formula & system & theory & remark & water coverage [H2O per nm²] \\
\hline
(100) surface of non-polar orthorhombic (Pbcn) Hf0.5Zr0.5O2 & with water at a chemical potential of -1.0 eV from a free molecule's energy at 0 K, lowest termination found & r²SCAN+rVV10 & not checked against measurements & 6.7 \\
the (100) surface of tetragonal (P42/nmc) ZrO2 & indexed on the primitive cell, with water at a chemical potential of -1.5 eV from a free molecule's energy at 0 K, lowest termination found & r²SCAN+rVV10 & not checked against measurements & 2.7 \\